First-principles data

Q: What does r2SCAN+rVV10 give for GdBi (Fm-3m)?
A: The R(450 nm) is 40 %, the R(550 nm) is 39 %, the R(633 nm) is 43 % and the R(650 nm) is 42 %.

Q: What does DFT-r2SCAN give for AlLa$_{6}$Y (No. 123)?
A: The R(450 nm) is 70 %, the R(550 nm) is 71 %, the R(633 nm) is 70 % and the R(650 nm) is 70 %.

Q: What does DFT-r2SCAN give for Al$_{7}$Cu$_{16}$Zr$_{6}$ (No. 225)?
A: The R(450 nm) is 47 %, the R(550 nm) is 57 %, the R(633 nm) is 59 % and the R(650 nm) is 59 %.

Task: estimate the DFT-r2SCAN result for Ga$_{2}$Rh$_{7}$Sr$_{3}$ (No. 166).
Answer: R(450 nm) 57 %, R(550 nm) 63 %, R(633 nm) 67 % and R(650 nm) 67 %

Q: What does r2SCAN+rVV10 give for CrSSe (No. 160)?
A: The R(450 nm) is 41 %, the R(550 nm) is 33 %, the R(633 nm) is 27 % and the R(650 nm) is 27 %.

Q: What does DFT-r2SCAN give for Au$_{6}$GaSi (No. 2)?
A: The R(450 nm) is 71 %, the R(550 nm) is 76 %, the R(633 nm) is 76 % and the R(650 nm) is 76 %.

Task: estimate the DFT-r2SCAN result for MgNb$_{4}$Rh$_{5}$ (No. 123).
Answer: R(450 nm) 57 %, R(550 nm) 63 %, R(633 nm) 62 % and R(650 nm) 61 %

Q: What does DFT-r2SCAN give for As$_{7}$Cu$_{9}$Mn$_{3}$Nd$_{2}$ (No. 174)?
A: The R(450 nm) is 49 %, the R(550 nm) is 52 %, the R(633 nm) is 53 % and the R(650 nm) is 53 %.

Q: What does DFT-r2SCAN give for Al$_{3}$CuLa$_{2}$ (No. 69)?
A: The R(450 nm) is 50 %, the R(550 nm) is 49 %, the R(633 nm) is 49 % and the R(650 nm) is 49 %.

Task: estimate the DFT-r2SCAN result for YNi2Tl (Pmma).
Answer: R(450 nm) 53 %, R(550 nm) 54 %, R(633 nm) 58 % and R(650 nm) 59 %

Task: estimate the DFT-r2SCAN result for Y2Ni3ZnSn4 (P-4m2).
Answer: R(450 nm) 45 %, R(550 nm) 46 %, R(633 nm) 48 % and R(650 nm) 48 %

Q: What does DFT-r2SCAN give for LaCuAl11 (C2/m)?
A: The R(450 nm) is 78 %, the R(550 nm) is 81 %, the R(633 nm) is 81 % and the R(650 nm) is 81 %.

Q: What does DFT-r2SCAN give for Nb$_{5}$Pd$_{4}$Si$_{4}$ (No. 87)?
A: The R(450 nm) is 49 %, the R(550 nm) is 51 %, the R(633 nm) is 54 % and the R(650 nm) is 55 %.

Task: estimate the DFT-r2SCAN result for YNiIn5 (P4/mmm).
Answer: R(450 nm) 63 %, R(550 nm) 64 %, R(633 nm) 62 % and R(650 nm) 62 %

Task: estimate the DFT-r2SCAN result for Pd$_{4}$PtTi (No. 65).
Answer: R(450 nm) 67 %, R(550 nm) 65 %, R(633 nm) 67 % and R(650 nm) 67 %

Q: What does DFT-r2SCAN give for Au$_{2}$PdZn$_{6}$ (No. 12)?
A: The R(450 nm) is 66 %, the R(550 nm) is 69 %, the R(633 nm) is 69 % and the R(650 nm) is 69 %.

Task: estimate the DFT-r2SCAN result for Ca$_{4}$GaN$_{2}$Sn (No. 38).
Answer: R(450 nm) 38 %, R(550 nm) 47 %, R(633 nm) 48 % and R(650 nm) 49 %

Q: What does r2SCAN+rVV10 give for AlCa$_{2}$Rh (No. 160)?
A: The R(450 nm) is 53 %, the R(550 nm) is 50 %, the R(633 nm) is 52 % and the R(650 nm) is 52 %.

Task: estimate the DFT-r2SCAN result for In$_{2}$Pd$_{9}$Ti (No. 123).
Answer: R(450 nm) 59 %, R(550 nm) 68 %, R(633 nm) 69 % and R(650 nm) 68 %

Q: What does DFT-r2SCAN give for SrAg2Zn10 (Fmmm)?
A: The R(450 nm) is 71 %, the R(550 nm) is 73 %, the R(633 nm) is 76 % and the R(650 nm) is 76 %.

Task: estimate the DFT-r2SCAN result for CaSrZn$_{2}$ (No. 26).
Answer: R(450 nm) 60 %, R(550 nm) 69 %, R(633 nm) 71 % and R(650 nm) 72 %

Task: estimate the DFT-r2SCAN result for Sc$_{2}$YZn$_{2}$ (No. 127).
Answer: R(450 nm) 41 %, R(550 nm) 48 %, R(633 nm) 58 % and R(650 nm) 60 %

Q: What does DFT-r2SCAN give for AuGeNa (No. 44)?
A: The R(450 nm) is 54 %, the R(550 nm) is 48 %, the R(633 nm) is 50 % and the R(650 nm) is 50 %.

Task: estimate the DFT-r2SCAN result for Ti3MnC2As2 (P3m1).
Answer: R(450 nm) 45 %, R(550 nm) 47 %, R(633 nm) 50 % and R(650 nm) 50 %

Q: What does DFT-r2SCAN give for Li2CdGe (Fm-3m)?
A: The R(450 nm) is 76 %, the R(550 nm) is 75 %, the R(633 nm) is 61 % and the R(650 nm) is 58 %.

Q: What does DFT-r2SCAN give for Al$_{3}$IrPt$_{2}$ (No. 123)?
A: The R(450 nm) is 45 %, the R(550 nm) is 44 %, the R(633 nm) is 49 % and the R(650 nm) is 51 %.

Q: What does DFT-r2SCAN give for CsCl-type LaTl (Pm-3m)?
A: The R(450 nm) is 53 %, the R(550 nm) is 63 %, the R(633 nm) is 63 % and the R(650 nm) is 63 %.

Q: What does DFT-r2SCAN give for AlCaInLa (No. 216)?
A: The R(450 nm) is 69 %, the R(550 nm) is 69 %, the R(633 nm) is 62 % and the R(650 nm) is 61 %.

Task: estimate the DFT-r2SCAN result for Co6IrPt (P-6m2).
Answer: R(450 nm) 69 %, R(550 nm) 69 %, R(633 nm) 67 % and R(650 nm) 67 %

Q: What does DFT-r2SCAN give for CuMoPd$_{6}$ (No. 123)?
A: The R(450 nm) is 69 %, the R(550 nm) is 69 %, the R(633 nm) is 70 % and the R(650 nm) is 71 %.

Task: estimate the DFT-r2SCAN result for CuIn$_{4}$Pd (No. 123).
Answer: R(450 nm) 78 %, R(550 nm) 69 %, R(633 nm) 65 % and R(650 nm) 66 %

Q: What does DFT-r2SCAN give for InMgSn$_{2}$ (No. 63)?
A: The R(450 nm) is 80 %, the R(550 nm) is 76 %, the R(633 nm) is 75 % and the R(650 nm) is 75 %.